Simulation summary

the gas-phase dissociative electron attachment e⁻ + Zn(NH2)2 → Zn(NH2) + NH2⁻
functional: PBE0-D3(BJ)//ωB97X-D3(BJ)
remark: not checked against measurements
thermochemical threshold at 0 K: 2.95 eV

CH$_3$CH(CH$_3$)NH$_2$ on (010)-oriented NiSi with a mixed Ni/Si terminating layer (crystal axes chosen so that b < a < c)
functional: rev-vdW-DF2
change in zero-point energy upon adsorption: 0.06 eV
q$_{Bader}$(ads): -0.06 e
ΔΦ upon adsorption (1 adsorbate per 1.16 nm²): -1.04 eV
harmonic ν$_{max}$ of the adsorbate: 3255 cm^-1

α-cristobalite SiO2(101) with 4.9 single silanols per nm², O atom (in C2H7HfO3; bonded to C and Hf; accepting an H bond from O; one of 2 alike) of the adsorbed product of the step O-Hf(OMe)3* + H2O → O-Hf(OH)(OMe)2* + MeOH (earlier: Hf(OMe)4 monomer binds at O-H and loses OMe as MeOH), coverage 0.61 per nm²
functional: PBEsol ΔSCF on r2SCAN+rVV10 geometries
remark: not checked against measurements; the product may have lower forms
O 1s CLS vs. the central O of C–O–Hf in gaseous Hf(OMe)4: 0.30 eV

SiH$_3$CH$_3$* → CH$_3$* + SiH$_3$* on Si/Ti-terminated Ti$_5$Si$_3$(0001)
functional: harmonic transition-state theory on optB88-vdW//rev-vdW-DF2
remark: the same calculation in rev-vdW-DF2 missed its lab check on barriers; the program warned about an electronic state; it probably has a faster way to split
log10 of the rate constant of the forward reaction in s⁻¹ at 200 °C: 1.5
log10 of the rate constant of the forward reaction in s⁻¹ at 300 °C: 3.6
log10 of the rate constant of the forward reaction in s⁻¹ at 400 °C: 5.0
log10 of the reverse rate constant in s⁻¹ at 300 °C, per site at unit coverages: -1.2
log10 of the reaction probability per gas-surface collision at 300 °C: 0.0

amorphous In-Ga-Zn oxide (In:Ga:Zn = 4:1:1), O atom (bonded to 4 In; 2.74 Å from the defect) at an O vacancy holding one H (charge -1; as H on metal; the missing O was bonded to 4 In; nearest metals In at 1.8 Å, In at 2.0 Å, In at 2.6 Å, In at 2.8 Å and In at 3.4 Å)
functional: r²SCAN
remark: not checked against measurements; a learned potential made the glass; it may ionize in a larger cell; metals trap two of the electrons, and in HSE06 such forms are almost never as stable as charge +1; without the cell's charged background, about 0.2 eV higher per unit of positive charge; with the core hole its sign may differ
O 1s XPS binding energy shift (initial-state approximation) referenced to the mean of all O sites in the defect-free film: -0.18 eV
defect-induced initial-state shift in the O 1s binding energy of the same atom: 0.28 eV

CHC(O)O* + O* → CC(O)O* + OH* on Mo(110)
functional: r2SCAN+rVV10//rev-vdW-DF2
remark: the same calculation in rev-vdW-DF2 missed its lab check
E$_{TS}$ − E$_{IS}$, with the reactants adsorbed separately as the initial state: 1.41 eV

non-crystalline HfO$_2$ with 6.7 surface OH groups per square nanometer, reaction Hf(NEtMe)4 → HfC12H32N4(H)* (in which the surface's O-H bond parts, with what it took from the surface in brackets; Hf(NEtMe)4 = tetrakis(ethylmethylamido)hafnium) at a full inhibitor layer of (dimethylamino)trimethylsilane (bound by SiMe3(NMe2) + H* → SiC3H9* + C2H7N; 2.5 per nm²), 1.19 nm² supercell
functional: HSE06-D3(BJ)//r2SCAN+rVV10
remark: not checked against measurements; an unconfirmed saddle; one patch of a glass that a learned potential made
apparent activation energy relative to the separated reactants: -0.35 eV
energy barrier with respect to the adsorbed state: 0.73 eV
transition-state destabilization by the inhibitor (positive if raised), inhibited minus uninhibited surface at their respective best sites: 1.40 eV

InGaZnO$_4$ (P2/m), (Va$_{O}$–Mg$_{Zn}$) defect complex, ordered cation arrangement, O site bonded to 3 In and 1 Zn at 2.12 Å on average, net magnetization 0 μB (q = +2), 1 μB (q = +1)
functional: DD-r2SCAN
remark: one charge is never the lowest (negative U); the pair isn't bound at some charges
(+2/+1) thermodynamic transition level above the valence band edge: 3.20 eV
(+2/+1) thermodynamic transition level below the conduction band edge: 0.89 eV

the aqueous cleavage of the Si-H bond of Si(OSiH3)3-H (a cluster model of silicon's native oxide) by water (helped by NH3), 3 further explicit waters, etchant at 1 mol/L, associative path
functional: PBE0-D3(BJ)/SMD//B3LYP-D4
remark: this method missed its lab check
Gibbs energy of activation at 25 °C taken as the largest increase from the reactants or any preceding minimum: 73.6 kJ/mol
log10(k$_{Eyring}$/s⁻¹) per bond at 25 °C with 1 mol/L etchant: -0.1

gas-phase dissociative ionization e⁻ + Hf(OiPr)4 → Hf(OiPr)3 + OiPr⁺ (rearranged) + 2 e⁻
functional: PBE0-D3(BJ)//ωB97X-D3(BJ)
remark: not checked against measurements
thermochemical threshold at 0 K: 10.66 eV

polar orthorhombic (Pca21) ZrO2 with Ce on 6.25% of the cation sites, clamped to the polar phase's (001) plane at -2% biaxial strain, in its own lowest orientation, one quasi-random Zr30Ce2O64 cell
functional: HSE06 on r2SCAN+rVV10 geometries
remark: not checked against measurements
calculated band gap (counting any defect levels): 4.0 eV

amorphous MoO3 with 4.1 OH per nm² (a model of molybdenum's native oxide), reaction O-H* + Hf(NMe2)4 → O-Hf(NMe2)3* + HNMe2 (Hf(NMe2)4 = tetrakis(dimethylamido)hafnium) at a full inhibitor layer of ethanol (bound by EtOH + OH* → C2H5O* + H2O; 3.4 per nm²), less one molecule per cell,, 1.46 nm² cell
functional: rev-vdW-DF2//r2SCAN+rVV10
remark: not checked against measurements; a structure isn't fully relaxed; from a constrained structure, not a true saddle; its electronic state is in doubt; may be too low, as electrons probably enter the slab's coarsely sampled conduction band; one patch of a glass that a learned potential made; the true top may be higher
energy barrier with respect to the adsorbed state: 0.15 eV

clean (10$\bar{1}$0)-oriented AlN surface, C atom (in C5H7O2; bonded to 3 H and C; C-C 1.53 Å) of reacted acetylacetone (enol) (split into C5H7O2 (on Al and N) and H (on N)), adsorbate coverage of 1.08 per nm²
functional: r2SCAN+rVV10
remark: other products may be lower
C–H bond length: 1.09 angstrom
height above the topmost non-hydrogen atom of the adsorbate-free surface: 2.3 angstrom

gas-phase dissociation AsMe2(iPr) → AsMe2 + iPr
functional: CCSD(T)//ωB97X-D3(BJ)
remark: not checked against measurements
bond dissociation energy (BDE) at 0 K: 2.59 eV

amorphous Si$_3$N$_4$ surface with 4.3 F/nm² and 4.3 NH/nm², etch step (*N)SiF3 + HF(g) → *NH + SiF4(g) (HF breaking the last Si-N back bond; once the site has reacted with 2 HF), initial d(Si-F) = 1.57, 1.58, 1.58 Å and d(Si-N) = 1.67 Å at the reacting Si, 1.67 Å bond broken, cell area 1.16 nm²
functional: HSE06-D3(BJ)//r2SCAN+rVV10
remark: its edge-sharing tetrahedra may be unusually reactive; one patch of a glass that a learned potential made; one site of one small amorphous model; the surface is metastable, as it has a lower form
calculated electronic gap of the thin product slab (surface states included, no gas-phase products present): 5.07 eV
vacuum-aligned highest occupied level of the product slab, free of gaseous products: -6.40 eV
position of the slab's lowest empty electronic level after the step and loss of any gaseous product (vacuum level set to zero): -1.34 eV

ZB Al$_{0.67}$Sc$_{0.33}$N containing germanium dopants on 12.5% of cation sites and compensating cation vacancies at a site fraction of 4.17%, fully relaxed, single Al$_{24}$Sc$_{16}$Ge$_6$N$_{48}$ SQS
functional: r2SCAN+rVV10
Bader charge of Al (average): 2.48 e
Bader charge of Sc (average): 1.87 e
Bader charge of Ge (average): 2.03 e
Bader charge of N (average): -2.12 e

amorphous In-Ga-Zn oxide (In:Ga:Zn = 2:1:2), O atom (bonded to 2 In and 1 Ga; 3.22 Å from the defect) at an O vacancy holding two H (charge +2; as one H on metal and a hydroxyl; the missing O was bonded to 2 In, 1 Ga and 1 Zn; nearest metals Zn at 1.9 Å, In at 2.2 Å, Ga at 2.4 Å, In at 2.6 Å and Zn at 3.2 Å)
functional: r²SCAN
remark: such values missed their lab check; a learned potential made the glass
¹⁷O quadrupolar coupling constant C_Q: 5.24 MHz
quadrupole asymmetry parameter η: 0.59

the second transition state in the aqueous cleavage of the B-O bond of B(OH)2-OSi(OH)3 (a cluster model of borosilicate glass) by acid hydrolysis with H3O⁺, 3 further explicit waters, etchant at 1 mol/L, associative path; at this point: H transfer
functional: ωB97M-V/SMD//B3LYP-D4
Wiberg bond order between the central B and the leaving O: 0.62
IAO charge on the central B atom: 0.91 e
leaving-oxygen IAO charge: -0.80 e

O/TiN(111) (1 ML in bulk-continuation N sites, 1/3 of the O present as OH), Br atom (no bond to the surface; accepting 2 H bonds from O) of reacted HBr (split into Br (with no bond to the surface) and H (on O)), adsorbate coverage of 1.08 per nm²
functional: r2SCAN on r2SCAN+rVV10 geometries
remark: an idealized termination; other products may be lower
ground-state partial charge on Br from Bader analysis: -0.64 e
Bader charge of Br with the core hole (hole charge included): 0.07 e
increase in the adsorbate's Bader electron population with the core hole (an overestimate of the charge transfer): 0.29

Ir(acac)2* + H* → Ir(acac)* + Hacac* on Ir(211), Hacac: acetylacetone (enol), acac: acetylacetonate
functional: harmonic transition-state theory on rev-vdW-DF2
remark: this method missed its lab check on barriers; the path may rise further; a lower path, on which other bonds change too, may exist; the barrier may be far too high, as the path may not begin at the reactant's lowest pose; only an estimate, as no saddle converged
log10 of the forward rate constant in site⁻¹ s⁻¹ at 200 °C and unit coverages: -9.6
log10 of the forward rate constant in site⁻¹ s⁻¹ at 300 °C and unit coverages: -5.8
log10 of the forward rate constant in site⁻¹ s⁻¹ at 400 °C and unit coverages: -3.1
log10 of the reverse rate constant in s⁻¹ at 300 °C, per site at unit coverages: -3.3

a-InGaZnO (In:Ga:Zn = 1:1:2), Ga atom (bonded to 6 O; 3.71 Å from the defect) at an O vacancy (charge 0; the missing O was bonded to 1 In, 1 Ga and 2 Zn; nearest metals Zn at 1.6 Å, Zn at 1.7 Å, In at 2.1 Å, Ga at 2.9 Å and Ga at 3.7 Å)
functional: HSE06 on r2SCAN geometries
remark: such values missed their lab check; a learned potential made the glass; includes a lasting rearrangement of the glass; the sign means little, as η is near 1
⁷¹Ga quadrupole coupling constant (C_Q): -14.1 MHz

SiO2 on Si(001) under 1.5% biaxial tension, Si atom (bonded to 1 H at 1.60 Å and 3 Si at 2.35 to 2.36 Å; bonded to the added H; 8.5 Å into the Si from the interface) at interstitial H (charge +1; 8.2 Å into the Si from the interface) in a stack
functional: HSE06 ΔSCF
remark: atoms' shifts narrowly missed their lab check; one small model of the interface; the frozen core made Si's shifts 12% too large in test molecules
Si 2p BE shift (zero at the mean line inside defect-free Si): 1.11 eV

surface-hydroxylated (0001) α-Al$_2$O$_3$ (areal density of bridging OH = 15.3 nm⁻²), Sn atom (bonded to 4 O, and to O of the surface) of intact adsorbed Sn(OMe)4, adsorbate coverage of 0.73 per nm²
functional: r2SCAN on r2SCAN+rVV10 geometries
ground-state partial charge on Sn from Bader analysis: 2.46 e
Bader charge of Sn with the core hole (hole charge included): 2.73 e
increase in the adsorbate's Bader electron population with the core hole (an overestimate of the charge transfer): 0.20

AlMe2Cl adsorbed on hydroxylated β-Ga2O3(010), with 5.8 terminal OH and 5.8 bridging OH per nm², coverage 0.73 per nm², intact
functional: RPA+rSE@PBEsol//r2SCAN+rVV10
remark: not checked against measurements; counts from the monomer, though the vapour can be largely dimers
adsorption energy (negative if bound): -1.95 eV